Task: estimate the hybrid DFT (HSE06) result for Re on Ga's site in beta-Ga2O3 (C2/m) (charge +3, spin 1/2, on the Ga site with 6 O at a mean 2.00 Å, about Cs symmetry, nucleus: Ga with 6 O at 1.89 to 2.16 Å, 3.17 Å from the atom with the most spin, mean of 2 alike) (remark: the isotropic part lacks core polarization).
Answer: ⁶⁹Ga principal hyperfine coupling constant (smallest in magnitude) 99.6 MHz, ⁶⁹Ga A-tensor eigenvalue of intermediate magnitude 100 MHz and largest-magnitude principal value of the ⁶⁹Ga hyperfine tensor 113 MHz

Task: estimate the hybrid DFT (HSE06) result for Ga-site Li neighboring Ga-site Mn (LiGa–MnGa) in hexagonal GaN (charge -2, spin 2, about Cs symmetry, nucleus: Ga with 4 N at 1.91 to 1.95 Å, 3.22 Å from the atom with the most spin) (remark: the isotropic part lacks core polarization).
Answer: ⁶⁹Ga principal hyperfine coupling constant (smallest in magnitude) 11.0 MHz, ⁶⁹Ga A-tensor eigenvalue of intermediate magnitude 11.9 MHz and largest-magnitude principal value of the ⁶⁹Ga hyperfine tensor 13.8 MHz